amorphous Si71P29 oxide | r2SCAN+rVV10 (remark: a learned potential made the glass) | harmonic heat capacity (500 K): 0.963 J/(g K) | harmonic heat capacity (600 K): 1.03 J/(g K)